Computed values

[r²SCAN] Σ19 (331)[1-10] symmetric tilt grain boundary in fcc Ir, tensile test normal to the boundary, 0 K, zero in-plane strain, 28-site bicrystal, min. width 2.7 Å, GB separation 13 Å, 450 eV cutoff, strain defined on the clean bicrystal length: maximally elongated Ir–Ir bond length at maximum stress = 3.38 angstrom, radius of the largest void, to the nearest nucleus, at the highest stress = 2.2 angstrom, maximum transverse slip between neighbouring atoms at the ideal strength point = 0.4 angstrom